DFT results

GaP, interstitial P, charge 0, spin 1/2, about Cs symmetry, nucleus: P with 4 Ga at 2.36 to 2.39 Å, 3.12 Å from the atom with the most spin, mean of 2 alike by r²SCAN on HSE06 geometries (remark: the isotropic part lacks core polarization) → isotropic ³¹P hyperfine coupling constant 118 MHz, anisotropic part of the ³¹P hyperfine tensor, (A∥ − a_iso)/2 7.14 MHz
alpha-quartz SiO₂, complex of Si-site P and O-site N, charge -1, spin 1/2, about C1 symmetry, nucleus: P with 1 N at 1.56 Å and 3 O at 1.65 to 1.79 Å, part of the defect and with the most spin by DD-PBE0 on HSE06 geometries (remark: this charge is never the stable one; the isotropic part lacks core polarization) → isotropic ³¹P hyperfine coupling constant 2919 MHz, anisotropic part of the ³¹P hyperfine tensor, (A∥ − a_iso)/2 147 MHz
beta-Si3N4 (P63/m), P on Si's site next to interstitial O, charge 0, spin 1/2, about Cs symmetry, nucleus: P with 1 O at 1.49 Å and 3 N at 1.66 to 1.69 Å, part of the defect, 3.0 Å from the atom with the most spin by PBEsol on HSE06 geometries (remark: the isotropic part lacks core polarization; in a test radical the isotropic part was over 25% off the all-electron value) → isotropic ³¹P hyperfine coupling constant -1.00 MHz, anisotropic part of the ³¹P hyperfine tensor, (A∥ − a_iso)/2 0.73 MHz
InP, interstitial In, charge +2, spin 1/2, about Td symmetry, nucleus: P with 4 In at 2.55 Å, 10.55 Å from the atom with the most spin, mean of 12 alike by DD-PBE0 on HSE06 geometries (remark: the isotropic part lacks core polarization) → isotropic ³¹P hyperfine coupling constant 7.52 MHz, anisotropic part of the ³¹P hyperfine tensor, (A∥ − a_iso)/2 0.97 MHz
4H-SiC (P63mc), O on C's site next to P on Si's site, 4H polytype, charge +2, spin 1/2, on the hexagonal site of C and the quasi-cubic site of Si, about Cs symmetry, nucleus: P with 3 C at 1.78 to 1.79 Å, part of the defect and with the most spin by HSE06 (remark: the isotropic part lacks core polarization) → isotropic ³¹P hyperfine coupling constant 871 MHz, anisotropic part of the ³¹P hyperfine tensor, (A∥ − a_iso)/2 220 MHz
MgO, O-site P, charge +1, spin 1, about D3d symmetry, nucleus: P with 6 Mg at 2.35 Å, part of the defect and with the most spin by r²SCAN on HSE06 geometries (remark: the isotropic part lacks core polarization) → isotropic ³¹P hyperfine coupling constant 67.8 MHz, anisotropic part of the ³¹P hyperfine tensor, (A∥ − a_iso)/2 -127 MHz
zinc-blende SiGe (F-43m), P on Ge's site next to a vacancy of Si, an ordered alloy, charge 0, spin 1/2, about Cs symmetry, nucleus: P with 3 Si at 2.30 Å, part of the defect, 3.86 Å from the atom with the most spin by HSE06 (remark: the isotropic part lacks core polarization) → isotropic ³¹P hyperfine coupling constant 15.4 MHz, anisotropic part of the ³¹P hyperfine tensor, (A∥ − a_iso)/2 1.76 MHz